Computed values

compound & symmetry & case & method & result \\
\hline
trigonal KGeO$_6$I & P312, no. 149 & -1.2% uniaxial strain along [1-100] & r2SCAN+D3(BJ) & energy relative to the unstrained cell 1.039 meV/atom; uniaxial stress, positive in tension -1.919 GPa \\
orthorhombic HfCu$_3$Se$_2$S$_2$ & Cmm2, no. 35 & - & LDA & density of states within about 0.4 eV of the Fermi level 0.692 states/eV per atom \\
BaSnF4 & P4/mmm & - & SevenNet-l3i5 (machine-learned potential) & volume 18.7 Å³/atom \\
Cd2HgZnS4 & P3m1 & - & AM05 & theoretical band gap 0.83 eV \\
monoclinic ScGaN$_2$ & P2/m, no. 10 & +1.2% biaxial strain in the (100) plane & PET-OMAD-S (machine-learned potential) & lowest optical phonon at the zone centre (negative if imaginary) 93.93 cm⁻¹ \\
monoclinic Al$_4$Se$_3$S$_3$ & Cm, no. 8 & -1% uniaxial strain along [001] & HSE06+D3(BJ) & volume 20.2 Å³/atom \\
beta1-Cu$_3$Al & Fm$\bar{3}$m, no. 225 & +1% uniaxial strain along [001] & r²SCAN & volume 12.1 Å³/atom \\
orthorhombic W$_2$Nb & Cmcm, no. 63 & +2.4% biaxial strain in the (100) plane, other dimensions held & rMS-RPBEl & theoretical band gap 0.00 eV \\